Task: estimate the RPBE//rev-vdW-DF2 result for surface-bound AlClI2 on aluminum-terminated Ni2Al3(10-11) (remark: the same calculation in rev-vdW-DF2 missed its lab check).
Answer: Ead (negative = bound) -1.96 eV and formation energy ΔEf with respect to solid aluminum and gaseous HCl, HI and H2 -4.70 eV

Q: What does rev-vdW-DF2 give for the splitting of surface-bound (CH3)3CNH2 into surface-bound CH3C(CH2)(CH3)NH2 and one hydrogen adatom on iridium (111) precovered with methylcyclopentadienyl at an areal density of 1.9 nm⁻² (surface cell area 1.61 nm²) (remark: this method missed its lab check on clean surfaces' barriers)?
A: The forward activation barrier from the adsorbed reactant is 0.88 eV.

Q: What does r2SCAN give for S trapped at a vacancy in Ta [P42/mnm] (the lowest of the inequivalent Ta sites, vacancies in equilibrium, under 1 bar each of H2S and H2, if no compound forms) (remark: not checked against measurements; beyond the dilute limit, so only a formal value)?
A: The log₁₀ ceq (dissolved S atoms per host atom, T = 100 °C) is 2.5, the log₁₀ ceq (dissolved S atoms per host atom, T = 400 °C) is 0.0 and the log₁₀ ceq (dissolved S atoms per host atom, T = 800 °C) is -1.0.

Q: What does LDA give for polar orthorhombic HfO2 (space group Pca2_1) with 3.12% of the cations replaced by Sc and 3.12% by P (unstressed, disorder represented by a single Hf30ScPO64 quasirandom cell) (remark: not checked against measurements)?
A: The cell length a is 5.186 Å, the b-axis lattice parameter is 4.975 Å and the c lattice parameter is 5.004 Å.

Q: What does PBEsol on HSE06 geometries give for the Ga_{In}–N_{O} pair in bixbyite In2O3 [Ia-3] (charge +3, spin 1, on the In site with 6 O at a mean 2.19 Å, about C1 symmetry, nucleus: In with 6 O at 2.09 to 2.44 Å, 3.3 Å from the atom with the most spin) (remark: the ground state is unsure)?
A: The ¹¹⁵In nuclear quadrupole coupling constant is 198 MHz and the net spin within the atom's Voronoi cell is 0.011 electrons.

Q: What does HISS give for the point defect Tc_{Al} in alpha-Al2O3 [R-3c] (μ_tot(q = 0) = 2 μB, μ_tot(q = -1) = 1 μB) (remark: such values missed their lab check)?
A: The PL band width W(0 K) for electron capture by the 0 state is 0.74 eV and the PL FWHM (0 K, hole capture, initial charge -1) is 0.74 eV.

Task: estimate the r²SCAN+rVV10 result for the etch step (*Ge)2(*GeH)Ge• + CCl4(g) → (*Ge)2(*GeH)GeCl + CCl3(g) (the dangling bond taking Cl from CCl4) on Ge(100)-(2×1), with one H on each dimer atom (1.28 nm² cell) (remark: so low a frequency is only rough).
Answer: lower bound for the imaginary wavenumber at the transition state 67 cm⁻¹

Task: estimate the DD-r²SCAN result for C on N's site next to Mg on Al's site in wurtzite AlN [P63mc] (in its lowest form at each charge) (remark: the pair may not be bound; not checked against measurements).
Answer: lowest eigenvalue of the elastic dipole tensor in charge state -2, with the Fermi level at the VBM (positive for lattice expansion) -3.9 eV, middle principal elastic dipole moment at charge -2, Fermi level at VBM (sign convention: positive expands the crystal) 23.6 eV and maximum eigenvalue of the elastic dipole tensor Pij for q = -2 and EF = E_VBM (positive = expansive) 23.6 eV

Q: What does rev-vdW-DF2//r²SCAN+rVV10 give for the reaction O-H* + BH3 → O-BH2* + H2 (first ligand exchange) on α-cristobalite SiO2(101) surface with 4.9 single silanol groups/nm² (1.63 nm² supercell) (remark: not checked against measurements)?
A: The ΔE_ads of the pre-reaction complex (negative when bound) is -0.87 eV, the reaction energy from separated reactants to separated products is -1.36 eV, the ΔE (separated reactants → adsorbed products, before desorption) is -1.44 eV and the desorption energy E_des of the gaseous product is 0.08 eV.

Task: estimate the r²SCAN+rVV10 on r²SCAN geometries result for the recoil ejection of SiBr from the surface of HBr/Si(100) at a coverage of 3.4 HBr per nm² (starting from the clean p(2×2) buckled-dimer surface) (outward momentum normal to the surface imparted to the entire SiBr moiety, attached via 3 Si–Si bonds with its Si lying 2.07 Å beneath the topmost atom, 1.18 nm² simulation cell, 0 K) (remark: the same calculation in r2SCAN missed its lab check on differences between elements' cohesive energies).
Answer: energy to remove a neutral SiBr fragment to infinity without any relaxation 6.66 eV

Q: What does RPBE//rev-vdW-DF2 give for the reaction Ru(acac)2(CO)2* → Ru(acac)2(CO)* + CO* on Ru(0001) precovered with 5.0 O per nm² (1.59 nm² cell, acac: acetylacetonate) (remark: the reactant is unbound in this method, so this means little)?
A: The forward activation barrier from the adsorbed reactant is 0.26 eV.

Q: What does LAK with a full core hole on r²SCAN geometries give for the O atom (of those within 4 Å) whose 1s level changes most at an O vacancy (charge 0) in a-In–Ga–Zn–O with cation ratio In:Ga:Zn = 3:2:1 (remark: such values missed their lab check; a learned potential made the glass; some sites may ionize in a larger cell; some sites aren't minima in HSE06; some sites include a lasting rearrangement of the glass)?
A: The photon energy at which the O K-edge absorption cross-section rises to 0.25 Mb (mean of the 7 sites where the absorber is bonded to 1 In, 1 Ga and 1 Zn, 1 eV broadening, calibrated on the experimental ZnO peak) is 531.61 eV, the E_centroid (O K-edge XAS, 528–548 eV, 1 eV broadening, calibrated to expt. ZnO peak, avg. of 32 sites) is 538.45 eV, the lowest O K-edge XAS centroid among 32 sites (528–548 eV window, 1 eV broadening, aligned to the experimental peak of ZnO) is 537.80 eV, the spectral centre of mass of the O K-edge absorption (528 to 548 eV, 1 eV smearing, calibrated using the measured peak of ZnO, maximum among 32 sites) is 539.19 eV, the site-to-site variation (1σ) in the O K-edge XAS centroid energy across 32 sites is 0.34 eV and the mean O K-edge absorption centroid energy of the 7 O atoms bonded to 2 In and 1 Ga (window 528–548 eV, broadening 1 eV, energy scale calibrated to the measured peak of ZnO) is 538.38 eV.

Q: What does r2SCAN give for the chromium silicide CrSi2 [P6_222] (C40-type, sheared along [1-100] on the (11-21) plane, remaining stresses relaxed to zero)?
A: The deformation energy (21% strain in shear) is 242.1 meV per atom, the deformation energy (24.5% strain in shear) is 304.8 meV per atom and the deformation energy (28% strain in shear) is 357.8 meV per atom.

Q: What does HSE06 give for defect complex of an oxygen vacancy and an added nitrogen atom near the a-HfO2/a-SiO2 heterointerface (model 2) (d_int = 0.3 Å (in a-HfO2, from interface #1)) (remark: one site in one model; a metastable level; the passivant doesn't stay bonded at the defect; a nearby site is lower; a lower state of another sort isn't counted; includes a wider rearrangement of the stack; its depth differs with its charge; this method missed its lab check)?
A: The (+4/+3) charge transition level above the a-HfO2 VBM is 1.55 eV.

Task: estimate the HSE06 result for the point defect Nb_{Mg} in rock salt MgO (charge +1, spin 1, about D4h symmetry, nucleus: Nb with 6 O at 2.11 to 2.18 Å, part of the defect and with the most spin) (remark: transition-metal guests' couplings missed their lab check; much of the isotropic part may be the PAW potential's error; the PAW potential put a test molecule's isotropic part far off; the orbital term is left out, and may be large).
Answer: ⁹³Nb HFC principal value (smallest in magnitude) -154 MHz, intermediate-magnitude principal value of the ⁹³Nb hyperfine tensor -300 MHz, ⁹³Nb HFC principal value (largest in magnitude) -300 MHz and core-polarisation contribution to A_iso(⁹³Nb) -43.5 MHz

Task: estimate the r²SCAN+rVV10 result for a shorted capacitor of tetragonal (P4mm) PbZr0.5Ti0.5O3 (001) between V(001) electrodes (16 cation planes thick, ending in (Zr,Ti)O2 below and PbO above, ordered alloy, bcc V strained to fit the film, single domain, polarized away from the top interface, planes counted from the interface that the polarization points away from) (remark: not checked against measurements; the electrode is strained by up to 5.3%; an interface reacted).
Answer: plane-resolved DOS at E = EF in cation plane no. 1 0.42 per eV per cation, plane-resolved DOS at E = EF in cation plane no. 2 0.029 per eV per cation, plane-resolved DOS at E = EF in cation plane no. 3 0.0067 per eV per cation, plane-resolved DOS at E = EF in cation plane no. 4 0.0019 per eV per cation, plane-resolved DOS at E = EF in cation plane no. 5 0.00016 per eV per cation and plane-resolved DOS at E = EF in cation plane no. 6 5.3e-05 per eV per cation